{"compound": "SrSnSe2", "space_group": "R-3m", "method": "PBEsol", "atomic volume [A^3/atom]": 28.5}
{"compound": "Ge2S3", "space_group": "C2/m", "method": "LDA", "atomic volume [A^3/atom]": 18.1}
{"compound": "VGa", "space_group": "Cmcm", "method": "BEEF-vdW", "atomic volume [A^3/atom]": 14.3}
{"compound": "Bi2TiO5", "space_group": "Cmc21", "method": "LDA", "atomic volume [A^3/atom]": 14.8}
{"compound": "In3GaP2Sb2", "space_group": "C2", "system": "ε_biax = +3% in the (100) plane", "method": "PBEsol", "atomic volume [A^3/atom]": 28.8}
{"compound": "Sc2SeO", "space_group": "R-3m", "method": "PBEsol", "atomic volume [A^3/atom]": 14.9}
{"compound": "Hf4TaW3Si4", "space_group": "I-42m", "system": "-1.5% biaxial strain in the (001) plane", "method": "PBEsol", "atomic volume [A^3/atom]": 16.4}
{"compound": "MnSi2", "space_group": "P4/mmm", "method": "LDA", "atomic volume [A^3/atom]": 12.5}